| formula | space group | system | functional | remark | surface formation energy [J m-2] |
|---|---|---|---|---|---|
| monoclinic C₆NbZr₅ | C2/m | (010) surface plane, thickness t = 4.9 Å | HSE06 | doubtful: it includes the strain energy of another functional's geometry | 3.6 |